First-principles data

When NbWMn4 in P-3m1 is calculated with hybrid DFT (HSE06), the theoretical band gap is 0.00 eV.
We ran DFT (r2SCAN) on LaBiO2Se in P21/m (remark: doubtful) and found that its hole mass (harmonic mean over directions) is 0.998 m_e.
When RuCoCu2Al4 in P4mm is calculated with DFT (PBEsol), the density of states within about 0.4 eV of the Fermi level is 0.329 states/eV per atom, the spin polarisation near the Fermi level is 1.19 % and the largest spin moment on one atom is 0.310 μB.
We ran DFT (PBEsol) on BaMgAsH in P3m1 and found that its hole mass (harmonic mean over directions) is 0.449 m_e, its shear modulus (Hill average) is 28.57 GPa, its Young's modulus (Hill average) is 69.34 GPa, its elastic constant C11 is 104.5 GPa and its elastic constant C12 is 40.47 GPa.
When NaBaIrH6 in F-43m is calculated with DFT (r2SCAN), the lattice constant a is 7.784 Å.
When the neutral chlorine self-interstitial (Cl(i)) in haydeeite (MgH6Cu3O6Cl2) (36-atom cell) is calculated with HLE17 (remark: doubtful: the moment doesn't fit the electron count, so bands are partly filled on this k-mesh), the theoretical widest gap near the Fermi level is 3.672 eV and the theoretical gap between filled and empty levels is 0.000 eV.
When Rh5GaS8 in F222 is calculated with DFT (r2SCAN), the lattice constant a is 9.423 Å, the lattice constant b is 10.10 Å and the lattice constant c is 10.10 Å.
When a (110)-oriented film of Ta3Cr (about 9 Å thick, with Mo for the outermost Cr) is calculated with hybrid DFT (HSE06), the work function is 4.89 eV.
When Mg3Pt2PdGa3 in P31m is calculated with DFT (r2SCAN), the density of states within about 0.4 eV of the Fermi level is 0.310 states/eV per atom.
We ran DFT (r2SCAN) on the (010) surface of Co2PtNi4 in Imm2 (8.7 Å film) and found that its net moment is 1.05 μB per atom.
We ran DD-r2SCANH on a neutral hafnium vacancy (VHf) in HfZrO4 in I41md (24-atom cell) (remark: doubtful) and found that its theoretical widest gap near the Fermi level is 3.223 eV.
We ran hybrid DFT (HSE06) on a neutral Al vacancy (site 2 of 2) in V12MnAl3 in Pmmm (32-atom cell, from the pure elements) (remark: doubtful: it includes the strain energy of another functional's geometry) and found that its defect formation energy is 4.08 eV.
We ran DFT (PBEsol) on a neutral hafnium vacancy (VHf) in ScHf2Ir9 in P4/mmm (24-atom cell) and found that its density of states within about 0.4 eV of the Fermi level is 0.887 states/eV per atom.
When the (001) surface of Co5Pt2 in C2/m (17.1 Å film) is calculated with HSEsol, the work function is 4.52 eV.
We ran BEEF-vdW on Au4Cu2Zn3 in C2/m (remark: doubtful: it includes the strain energy of another functional's geometry) and found that its energy of formation is -0.10 eV per atom.
When the AcHO2 (100) surface in P21/m (13.0 Å film) is calculated with HSEsol, the theoretical smallest direct gap is 4.509 eV.